Within rev-vdW-DF2, CH3C(CH2)C(CH2)CH2 adsorbed on Ru(10-15) is found to have a net Bader charge on the adsorbate of -0.52 e, a work function change on adsorption (one adsorbate per 1.35 nm²) of -0.49 eV and a highest harmonic wavenumber of the adsorbate of 3059 cm-1.
HfCp2Cl2 adsorbed on bare Cu(111) (adsorbed without dissociation, 1.14/nm²) was studied in r2SCAN+rVV10, where its net Bader charge on the adsorbate equals -0.03 e and its work function change on adsorption equals -0.94 eV.